DFT results

| Compound | Symmetry | Case | Method | Remark | Result | expt. |
|---|---|---|---|---|---|---|
| Fr4NaAg3S4 | C2/m, #12 | P = 2 GPa | r2SCAN | - | unit-cell edge length a 15.41 Å; b lattice parameter 6.941 Å; lattice parameter c 8.544 Å; density 5.852 g/cm^3; ⟨d_NN⟩ 2.751 Å; minimum first-shell distance around Fr 3.480 Å | - |
| CuMoO4 | Cmcm, #63 | - | PBEsol+SOC | - | largest local spin magnetic moment μ_spin 0.606 Bohr magnetons; maximum absolute site-resolved orbital moment m_orb 0.122 Bohr magnetons | - |
| TiTaCo2Al4 | Pmm2, #25 | - | PET-OMat-S (machine-learned potential) | - | compression modulus 139 GPa | - |
| Cd4Se3Te | R3m | - | BLYP | doubtful: it includes the strain energy of another functional's geometry | formation energy -0.61 eV/atom | - |
| ZrPtGe | Pnma | -1% biaxial strain in the (001) plane | r2SCAN | - | DOS within ~0.4 eV of E_F 0.239 states/eV per atom; E(ε) − E(0) 3.579 meV per atom; average in-plane normal stress (+ tensile, − compressive) -3.235 GPa | - |
| WO3 | P4/nmm, #129 | - | r2SCAN | - | formation energy -2.30 eV/atom | WO3 (monoclinic, P21/c): formation enthalpy = -842.7 kJ/mol, or -2.184 eV/atom (298 K) |
| Sn2Ti2S3Te5 | P3m1 | - | HSE06 | doubtful: it includes the strain energy of another functional's geometry | formation energy -0.40 eV/atom | - |
| CsLaSi2O6 | P4/mmm, #123 | - | r2SCAN | - | electron band mass 0.27 m₀ | - |